Within PBEsol ΔSCF on r2SCAN+rVV10 geometries, an Al atom (bonded to O and 2 C, and to N of the surface) of intact adsorbed AlMe2(OiPr) on AlN(0001) slab with a mixed top termination of 75% Al–NH₂ and 25% Al–NH₃ (surface concentration Γ = 1.00 nm⁻²) (remark: not checked against measurements; the slab has an unscreened polarization field) is found to have an Al 2p3/2 CLS (ref. Al bonded to O and 2 C in gas-phase DMAI) of -2.74 eV.
A surface Al atom (bonded to 6 Ni and 4 Al, and to In of the adsorbate; 0.1 Å below the adsorbate-free surface's top heavy atom; one of 2 alike) beside reacted InMe3 (split into C2H6In (on Al and Ni) and CH3 (on Al and Ni)) on bare, unpassivated (110) NiAl (surface concentration Γ = 1.08 nm⁻²) was studied in PBEsol ΔSCF on r2SCAN+rVV10 geometries (remark: its lab check passed, but had no case like this; other products may be lower), where its binding energy offset of the aluminum 2p3/2 photoemission peak from the substrate's own peak equals 0.03 eV.
A surface Al atom (bonded to 4 O; 3.0 Å below the adsorbate-free surface's top heavy atom) beside reacted Hf(NEtMe)4 (turned into C12H33HfN4 (with H from the slab, on O)) on amorphous Al₂O₃ with 7.2 OH groups/nm² (surface concentration Γ = 0.45 nm⁻²) was studied in HSE06 ΔSCF on r2SCAN+rVV10 geometries (remark: its lab check passed, but had no case like this; one small patch, and a learned potential made the glass; the surface is metastable, as it has a lower form; other products may be lower), where its binding energy offset of the aluminum 2p3/2 photoemission peak from the substrate's own peak equals 0.11 eV.
A surface Al atom (bonded to 6 Ru and 4 Al, and to Ga of the adsorbate; 0.1 Å below the adsorbate-free surface's top heavy atom; one of 2 alike) beside reacted GaEt3 (split into C2H5Ga (on Al and Ru) and 2 × C2H5 (on Ru)) on bare, unpassivated (110) RuAl (surface concentration Γ = 1.00 nm⁻²) was studied in r2SCAN ΔSCF on r2SCAN+rVV10 geometries (remark: its lab check passed, but had no case like this; other products may be lower), where its binding energy offset of the aluminum 2p3/2 photoemission peak from the substrate's own peak equals 0.73 eV, its initial-state contribution to the Al 2p3/2 core-level shift relative to the substrate peak equals 0.79 eV and its relaxation contribution to the Al 2p3/2 chemical shift with respect to the substrate peak equals -0.06 eV.
Within PBEsol ΔSCF on r2SCAN+rVV10 geometries, an Al atom (bonded to 3 C, and to O of the surface) of intact adsorbed Al2Me6 on hydroxylated α-cristobalite SiO₂(101) (single silanols, 4.9 OH/nm²) (surface concentration Γ = 0.61 nm⁻²) (remark: not checked against measurements; partly dissociated, with a bond stretched by over 18%) is found to have a core-level Al 2p3/2 binding-energy shift (relative to Al bonded to 4 C in gaseous Al2Me6) of -0.52 eV.